Computed values

Substitutional C on the As site adjacent to substitutional Te on the As site (CAs–TeAs) in gallium(III) arsenide (GaAs) (Cs-symmetric defect, net charge 0) was studied in PBEsol at r2SCAN's lattice, where its mean distance from C to 4 Ga neighbours (for the defect's C, 64-site cell, one k-point) equals 2.039 Å.